Crystal; Symmetry; System; Method; Remark; Result
Cu2HgSiS4; Pmn21; Fe substituting for Hg, 1 in 4; GGA-PBEsol; -; "theoretical widest gap near the Fermi level 0.242 eV; theoretical gap between filled and empty levels 0.242 eV"
BiAgF4; I4_1md; (100) face, 11.5 Å film; BLYP; doubtful: it includes the strain energy of another functional's geometry; surface energy 0.21 J/m²
NiNbHfSi2; C2/m; (010) face, 5.7 Å film; HSE; doubtful: it includes the strain energy of another functional's geometry; surface energy 2.63 J/m²
Al4ScN5; I-4m2; neutral Al self-interstitial, 50-atom cell; GGA-PBEsol; doubtful: the moment doesn't fit the electron count, so bands are partly filled on this k-mesh; "net spin moment of the cell 0.851 μB; largest spin moment on one atom 0.172 μB"
ZnCdGeO4; Cm; neutral vacancy on the Ge sublattice (6-fold site), 28-atom cell; GAM; -; "net spin moment of the cell 4.001 μB; largest spin moment on one atom 0.688 μB"
VNb2HfN4; P3m1; (11-20) face, 5.9 Å film; r²SCAN; -; net magnetic moment 0.28 μB per atom
Zn3Ag4; I4/mmm; neutral vacancy on the Ag sublattice (site 1 of 2), 35-atom cell; HSE; doubtful; density of states within about 0.4 eV of the Fermi level 0.251 states/eV per atom
SnSi3As4S4; P1; -; HSE06+D3; -; volume 25.2 Å³ per atom
Co6FeMn5; Cmmm; (010) face, 6.0 Å film; HISS; -; work function 4.07 eV
Ti4MoAl3; P4/mmm; -; SOGGA; -; density of states within about 0.4 eV of the Fermi level 0.860 states/eV per atom
YLu2TaO7; Cmcm; neutral Y vacancy, 44-atom cell, from the pure elements; PET-OMat-S (machine-learned potential); -; formation energy 13.07 eV
full-Heusler AlFeCo2; -; Ti replacing Al, 1 in 8; LDA; -; "density of states within about 0.4 eV of the Fermi level 0.728 states/eV per atom; net spin moment of the cell 38.81 μB; largest spin moment on one atom 2.691 μB"